Compound	Space group	Functional	States at Fermi level [per eV per atom]
Ti7Si4N13	R-3m	r²SCAN	0.21
Sc3GeB	Pm-3m	r²SCAN	0.216
TiNb2Cu	P4/nmm	r²SCAN	1.238
Mo2SiSe2S4	P-3m1	optB86b-vdW	0.06